{"compound": "Mg2ZnO3", "space_group": "P-3m1", "system": "+1.6% uniaxial deformation along [0001], cell otherwise fixed", "method": "r²SCAN+D4", "electron band mass [m0]": 0.33}